First-principles data

Q: What does r2SCAN+D3(BJ) give for SnNI in P4/nmm?
A: The density of states within about 0.2 eV of the Fermi level is 0.467 states/eV per atom.